compound  symmetry  method  remark  total magnetic moment per atom [μB/atom]
hexagonal AlPt2Zr  P63/mmc  DFT-PBE  -  0.00
orthorhombic BeO6ThY2  Cmc21  DFT-r2SCAN  -  0.00
monoclinic Ba2LaO6Sb  C2/m  DFT-PBE  -  0.00
orthorhombic Cl4CoNa2  Pnma  r²SCAN+U  the magnetic order is undecided  0.00
tetragonal As2Ca2Mn  P42/mcm  DFT-r2SCAN  -  0.00
NaCuS  Fddd  DFT-r2SCAN  -  0.00
HgVF4  C2/m  r²SCAN+U  the magnetic order is undecided  0.28
cubic Au3In8Tl  Pm-3m  DFT-r2SCAN  -  0.00
tetragonal Al3CoMn2  P4/mmm  DFT-r2SCAN  -  0.00
rhombohedral MnO6Sr2U  R-3  r²SCAN+U  -  0.50
tetragonal ClF2IPb2  P4mm  r²SCANh  -  0.00
trigonal GdMg8  P-3m1  DFT-PBE  -  0.00
orthorhombic BaF4V  Cmc21  r²SCAN+U  -  0.00
orthorhombic HMnO2  Pna21  r²SCAN+rVV10  -  1.00
EuZnF4  I41/a  DFT-r2SCAN  the magnetic order is undecided  1.16
hexagonal Mg2NPb  P63/mmc  DFT-r2SCAN  -  0.00